[r²SCAN, for the best-conducting or the mean polarisation] tetragonal Y₁₀AuP₅S₄ (P4/mmm) (remark: above a zero of ε1 at 1.76 eV that is too damped to count): lowest plasmon energy (best-conducting or mean polarization) = 16.70 eV
[r²SCAN+rVV10, for the best-conducting or the mean polarisation] ZnHf4S8 (F-43m) (remark: above a zero of ε1 at 1.36 eV that is too damped to count): lowest plasmon energy (best-conducting or mean polarization) = 20.12 eV
[r²SCAN, for the best-conducting or the mean polarisation] orthorhombic CaAlSi (Pnma) (remark: above a zero of ε1 at 1.36 eV that is too damped to count): lowest plasmon energy (best-conducting or mean polarization) = 14.17 eV
[r²SCAN+rVV10, for the best-conducting or the mean polarisation] Sr3NdGe4O12 (P4/mmm): lowest plasmon energy (best-conducting or mean polarization) = 1.70 eV